1. an isolated pair of neutral Zn and Xe atoms, lowest electronic state found, relative to the separate atoms: scalar-relativistic LDA (remark: not checked against measurements) pair interaction energy at an interatomic distance of 0.3 Å 9685.9 eV, pair interaction energy at an interatomic distance of 0.35 Å 6521.8 eV, pair interaction energy at an interatomic distance of 0.4 Å 4591.2 eV, pair interaction energy at an interatomic distance of 0.45 Å 3237.0 eV, pair interaction energy at an interatomic distance of 0.5 Å 2318.8 eV, pair interaction energy at an interatomic distance of 0.6 Å 1284.5 eV